| compound | case | method | remark | result |
|---|---|---|---|---|
| additional He atom in a-Ta4N5 | mean across simulation boxes, uncorrected for zero-point motion | RPBE on rescaled r²SCAN geometries | not checked against measurements; a cell of the glass isn't fully settled; the settled glass's own saddles weren't calculated, which makes the barrier unsure; for H in metallic glasses such barriers are mostly above the measured ones; a learned potential made the glass | permeation activation energy per atom relative to He gas 3.61 eV; activation energy for diffusion Qd 2.74 eV |
| additional Br atom in a-Ti35Si22N43 | mean across simulation boxes, uncorrected for zero-point motion | PBEsol on rescaled r²SCAN geometries | not checked against measurements; a saddle's energy may be too low, if the glass itself settled; leaves out a cell with no converged saddle; for H in metallic glasses such barriers are mostly above the measured ones; a learned potential made the glass | energy barrier to permeation per permeating atom measured from gas-phase Br2 4.25 eV |
| additional O atom in a-TaB2 | mean across simulation boxes, uncorrected for zero-point motion | DFT (r2SCAN) | not checked against measurements; a saddle's energy may be too low, if the glass itself settled; one hop may have a higher saddle; an unconverged hop may be higher; for H in metallic glasses such barriers are mostly above the measured ones; a learned potential made the glass | activation energy for permeation per atom relative to triplet O2 gas 0.63 eV |
| additional S atom in a-Ta2N | in one cell, at the highest saddle of the easiest endless path, with nearby atoms Ta 2.23, Ta 2.26, Ta 2.30, Ta 2.53, Ta 2.68 Å away, without zero-point energy | RPBE on rescaled r²SCAN geometries | not checked against measurements; for H in metallic glasses such barriers are mostly above the measured ones; a learned potential made the glass | activation energy for permeation per atom relative to triplet S2 gas 1.58 eV |
| an extra N atom in amorphous Ti35Al15N50 | mean over cells, without zero-point energy | RPBE on rescaled r²SCAN geometries | not checked against measurements; an unconverged hop may be higher; exchange with the host's own atoms wasn't searched, and may be easier; for H in metallic glasses such barriers are mostly above the measured ones; a learned potential made the glass | energy barrier to permeation per permeating atom measured from gas-phase N2 1.64 eV; activation energy for diffusion Qd 3.14 eV |
| additional H atom in a-Ta4N | in one cell, at the highest saddle of the easiest endless path, with nearby atoms Ta 1.79, Ta 1.92, Ta 1.98, N 2.04 Å away, without zero-point energy | PBEsol on rescaled r²SCAN geometries | not checked against measurements; for H in metallic glasses such barriers are mostly above the measured ones; a learned potential made the glass | energy barrier to permeation per permeating atom measured from gas-phase H2 0.00 eV; activation energy for diffusion Qd 0.69 eV |
| an extra S atom in amorphous TiN | in one cell, at the highest saddle of the easiest endless path, with nearby atoms N 1.66, Ti 2.29, Ti 2.35, Ti 2.47, Ti 2.82 Å away, without zero-point energy | DFT (r2SCAN) | not checked against measurements; one hop may have a higher saddle; for H in metallic glasses such barriers are mostly above the measured ones; a learned potential made the glass | activation energy for permeation per atom relative to triplet S2 gas 2.10 eV |
| additional Cl atom in a-Al60Ti40 | in one cell, at the highest saddle of the easiest endless path, with nearby atoms Ti 2.26, Al 2.29, Ti 2.33, Ti 2.34 Å away, without zero-point energy | PBEsol on rescaled r²SCAN geometries | not checked against measurements; for H in metallic glasses such barriers are mostly above the measured ones; a learned potential made the glass | energy barrier to permeation per permeating atom measured from gas-phase Cl2 1.12 eV |
| an extra O atom in amorphous Ni55W45 | mean over cells, without zero-point energy | DFT (r2SCAN) | not checked against measurements; a cell of the glass isn't fully settled; the settled glass's own saddles weren't calculated, which makes the barrier unsure; for H in metallic glasses such barriers are mostly above the measured ones; a learned potential made the glass | activation energy for permeation per atom relative to triplet O2 gas -0.45 eV |